{"compound": "α-Al2O3", "space_group": "R-3c", "system": "Ca on Al's site next to interstitial H, charge +2, spin 1, about C1 symmetry, nucleus: H with 1 O at 0.99 Å, part of the defect, 6.44 Å from the atom with the most spin", "method": "HSE", "weakest principal component of the ¹H hyperfine interaction [MHz]": -0.15, "median-magnitude eigenvalue of A(¹H) [MHz]": -0.52, "largest-magnitude eigenvalue of A(¹H) [MHz]": 1.08}
{"compound": "C-type scandium oxide", "system": "vacant O site (Va_O), total magnetic moment 0 μB for q = +2 and 1 μB for q = +1", "method": "r²SCAN", "remark": "such barriers missed their lab check, and real ones can be far lower", "Eb,n (classical, CC diagram, q = +2 before capture) [eV]": 0.15, "Marcus barrier height for electron trapping at the defect with charge +2 [eV]": 0.13, "classical hole trapping barrier from configuration-coordinate potential energy curves, defect charge +1 before capture [eV]": 0.67, "Marcus barrier for hole capture in charge state +1 [eV]": 0.61}
{"compound": "non-crystalline InGaZnO4 formed by cooling at 3 kelvin per picosecond", "system": "O atom (bonded to 3 In and 1 Ga; 3.03 Å from the defect) at an O vacancy holding one H (charge -1; as H on metal; the missing O was bonded to 1 In, 1 Ga and 1 Zn; nearest metals Ga at 1.6 Å, In at 1.9 Å, Zn at 1.9 Å, Ga at 3.2 Å and In at 3.5 Å)", "method": "r²SCAN", "remark": "not checked against measurements; a learned potential made the glass; metals trap two of the electrons, and in HSE06 such forms are almost never as stable as charge +1; includes a lasting rearrangement of the glass; without the cell's charged background, about 0.2 eV higher per unit of positive charge; with the core hole its sign may differ", "initial-state oxygen 1s core-electron binding energy minus its mean value in the film without defects [eV]": -0.21, "initial-state chemical shift of the O 1s XPS binding energy from the same atom's defect-free value [eV]": 0.00}
{"compound": "hydrogen transfer from adsorbed C2H5 to the Si-terminated HfSi(210) surface (b < c < a setting) to form adsorbed C2H4", "method": "RPBE//rev-vdW-DF2", "remark": "not checked against measurements", "energy of reaction with all species adsorbed separately [eV]": 0.25}